Computed values

Hf2AgS4 [Fd-3m] by LDA (remark: doubtful: it includes the strain energy of another functional's geometry) => formation enthalpy -1.4 eV per atom
HfNbPt14 [Cmmm] by vdW-DF2 (remark: doubtful: it includes the strain energy of another functional's geometry) => formation enthalpy -0.3 eV per atom